formula & symmetry & system & theory & DOS within ~0.2 eV of EF [states/eV per atom] \\
\hline
trigonal Ca2Cu3 (11-20) surface & #164 & 8.2 Å slab & DFT (LDA) & 0.588 \\